Computed values

Within B2GP-PLYP-D3(BJ)//ωB97X-D3(BJ), the TaI⁻ + I dissociation channel of electron attachment to an isolated TaI2 molecule (remark: not checked against measurements; includes a large, rough spin-orbit shift; a ground state's spin is unsure) is found to have a thermochemical threshold energy at 0 K of 2.35 eV.
the gas-phase dissociative electron attachment e⁻ + InMe2(vinyl) → InMe2 + C2H3⁻ was studied in ωB97M-V//ωB97X-D3(BJ) (remark: not checked against measurements), where its thermochemical threshold energy at 0 K equals 2.40 eV.
the gas-phase ion-pair formation e⁻ + C6HF5 → C6HF4⁺ (SMILES Fc1[c]cc(F)c(F)c1F) + F⁻ + e⁻ (parent molecule: pentafluorobenzene) was studied in PBE0-D3(BJ)//ωB97X-D3(BJ) (remark: not checked against measurements), where its thermochemical threshold energy at 0 K equals 11.39 eV.
Within B2GP-PLYP-D3(BJ)//ωB97X-D3(BJ), the TiCl3(AsH3)⁺ + Cl + 2e⁻ channel in electron ionization of gaseous TiCl4(AsH3) (remark: not checked against measurements) is found to have a thermochemical threshold energy at 0 K of 10.74 eV.
Within r2SCAN-D4//ωB97X-D3(BJ), the gas-phase dissociative ionization e⁻ + SiH3(OtBu) → SiH2(OtBu) + H⁺ + 2 e⁻ (remark: not checked against measurements) is found to have a thermochemical threshold energy at 0 K of 17.31 eV.
the ionizing electron–MoH(CO)5 collision producing MoH(CO)4 + CO⁺ + 2e in the gas phase was studied in r2SCAN-D4//ωB97X-D3(BJ) (remark: not checked against measurements), where its thermochemical threshold energy at 0 K equals 15.39 eV.
Within r2SCAN-D4//ωB97X-D3(BJ), the process e⁻ + ZrCl3(NC4H8) → ZrCl3 + NC4H8⁻ (dissociative attachment, gas phase) (ligand: pyrrolidino) (remark: not checked against measurements) is found to have a thermochemical threshold energy at 0 K of 3.19 eV.
Within r2SCAN-D4//ωB97X-D3(BJ), the gas-phase ion-pair formation e⁻ + InMe(iBu) → InMe⁻ + iBu⁺ (rearranged) + e⁻ (remark: not checked against measurements) is found to have a thermochemical threshold energy at 0 K of 7.09 eV.
the electron-induced loss of a singly charged chlorine cation from gas-phase WCl3(OH) leaving neutral WCl2(OH) and 2 free electrons was studied in r2SCAN-D4//ωB97X-D3(BJ) (remark: not checked against measurements), where its thermochemical threshold energy at 0 K equals 16.93 eV.
Within PBE0-D3(BJ)//ωB97X-D3(BJ), the gas-phase ion-pair formation e⁻ + CuCp(PH3) → CuCp⁻ + PH3⁺ + e⁻ (remark: not checked against measurements; a structure keeps a stray imaginary mode) is found to have a thermochemical threshold energy at 0 K of 10.68 eV.
Within B2GP-PLYP-D3(BJ)//ωB97X-D3(BJ), the electron-induced loss of a singly charged bromine cation from gas-phase C2H5Br leaving neutral C2H5 and 2 free electrons (parent molecule: bromoethane) (remark: this method's mean absolute error is over its lab check's limit) is found to have a thermochemical threshold energy at 0 K of 14.55 eV.
Within r2SCAN-D4//ωB97X-D3(BJ), Sn⁻ formation from gaseous Sn(OH) by electron attachment with loss of neutral OH (remark: not checked against measurements) is found to have a thermochemical threshold energy at 0 K of 2.36 eV.
the gas-phase ion-pair formation e⁻ + Si(iPr)F3 → SiF3⁻ + iPr⁺ + e⁻ was studied in r2SCAN-D4//ωB97X-D3(BJ) (remark: not checked against measurements), where its thermochemical threshold energy at 0 K equals 8.91 eV.
the polar dissociation of an isolated Pt(O2CH)2 molecule to Pt(O2CH)⁺ and O2CH⁻ by electron impact was studied in r2SCAN-D4//ωB97X-D3(BJ) (remark: not checked against measurements), where its thermochemical threshold energy at 0 K equals 9.96 eV.
Within PBE0-D3(BJ)//ωB97X-D3(BJ), the gas-phase ion-pair formation e⁻ + ScMe → Sc⁺ + CH3⁻ + e⁻ (remark: not checked against measurements) is found to have a thermochemical threshold energy at 0 K of 8.76 eV.
the gas-phase dissociative ionization e⁻ + SiMe3(CF3) → SiMe3⁺ + CF3 + 2 e⁻ was studied in r2SCAN-D4//ωB97X-D3(BJ) (remark: not checked against measurements), where its thermochemical threshold energy at 0 K equals 9.99 eV.